rhombohedral BaAuZn2 (space group R-3m, #166) (at the lattice parameters of BaPdZn2) was studied in DFT-PBEsol, where its density of states N(E) averaged over approximately E_F ± 0.2 eV equals 0.683 states/eV per atom and its average electron speed at the Fermi level equals 5.194 10⁵ m/s.
SrScGa (space group P4/nmm) (on the lattice of SrScSn) was studied in GAM (remark: doubtful: it relaxed to a cell whose proportions differ from the given one's by over 8%), where its density of states N(E) averaged over approximately E_F ± 0.2 eV equals 1.408 states/eV per atom.
Ba2CaNbO6 (space group C2/m) (-3% uniaxial strain along [100]) was studied in DFT-PBEsol, where its density of states N(E) averaged over approximately E_F ± 0.2 eV equals 0.966 states/eV per atom, its E(ε) − E(0) equals 6.044 meV per atom and its uniaxial normal stress (compression negative) equals -4.381 GPa.
Within DFT-PBEsol, Ca2Pd3As (space group R-3m) is found to have a density of states N(E) averaged over approximately E_F ± 0.2 eV of 0.444 states/eV per atom, a VRH shear modulus G of 37.61 GPa, an aggregate Young's modulus Y (VRH) of 100.2 GPa, a C11 of 168.1 GPa, a C12 of 66.29 GPa and a C13 of 65.57 GPa.
Within optB86b-vdW, Li3Zn (space group P-6m2) is found to have a density of states N(E) averaged over approximately E_F ± 0.2 eV of 0.381 states/eV per atom and an average electron speed at the Fermi level of 7.999 10⁵ m/s.
Within PBEsol+SOC, rhombohedral FeZnSn2O6 (space group R3, #146) is found to have a density of states N(E) averaged over approximately E_F ± 0.2 eV of 0.503 states/eV per atom, a maximum local spin moment of 3.632 Bohr magnetons and a max. abs. orbital moment on a single atom of 0.126 Bohr magnetons.
Within DFT-PBEsol, orthorhombic TiVNb2N2 (space group Imm2, #44) is found to have a density of states N(E) averaged over approximately E_F ± 0.2 eV of 0.771 states/eV per atom, a VRH shear modulus G of 91.39 GPa, an aggregate Young's modulus Y (VRH) of 239.0 GPa, a direction-averaged ω_p of 3.279 eV, a (ρλ)_avg over directions of 12.91 10⁻¹⁶ Ω m² and a Poisson's ratio (Hill) of 0.307.
Within OFR2, hexagonal Ag3B (space group P6322, #182) (at the lattice parameters of Pd3B) is found to have a density of states N(E) averaged over approximately E_F ± 0.2 eV of 0.181 states/eV per atom.
Within r2SCAN+SOC, CaGaSi (space group Pmmm) (on the lattice of SrGaSi) is found to have a density of states N(E) averaged over approximately E_F ± 0.2 eV of 0.343 states/eV per atom.
Within DFT (LDA), rhombohedral Ta2V3Cr (space group R-3m, #166) is found to have a density of states N(E) averaged over approximately E_F ± 0.2 eV of 0.721 states/eV per atom.
Within DFT-r2SCAN, orthorhombic Zr2NbCo2 (space group Immm, #71) is found to have a density of states N(E) averaged over approximately E_F ± 0.2 eV of 0.850 states/eV per atom.
orthorhombic TaPt5 (space group Cmmm, #65) (under 2 GPa) was studied in DFT-PBEsol, where its density of states N(E) averaged over approximately E_F ± 0.2 eV equals 0.733 states/eV per atom.